At the PET-MAD-S 1.6 (machine-learned potential) level, NiCoHfSi2 in I-4m2, No. 119 (-2.4% biaxial strain parallel to (001)) shows an atomic volume of 12.8 Å³ per atom.

According to r2SCAN meta-GGA, PdIrTi2Si4 in Pm, No. 6 ([010] axis strained uniaxially by +0.75%) has an atomic volume of 14.5 Å³ per atom.

At the MACE-MPA-0+D3(BJ) (machine-learned potential) level, Hf2BiLiO6 in C2/m, No. 12 (+0.8% biaxial strain parallel to (001)) shows an atomic volume of 15.3 Å³ per atom.

According to MACE-MPA-0 (machine-learned potential), HfZr2Ti2N5 in R3m (-1.5% biaxial strain in the (0001) plane) has an atomic volume of 10.9 Å³ per atom.